Crystal  System  Method  Remark  Preferred charge state in the p-type limit (Fermi level at the GaAs VBM) [e]  Thermodynamically stable charge state at E$_F$ = E$_{CBM}$ in GaAs [e]
interstitial H near the interface of HfO2 on GaAs(110)  1.9 Å into the GaAs from interface 2, the lower (110) face of GaAs against HfO2, bonded to 1 As + 1 Ga at charge +1, bonded to 1 Ga at charge -1  DFT-r2SCAN  one site in one model; shallow levels aren't counted; includes a wider rearrangement of the stack; its depth differs with its charge  1  -1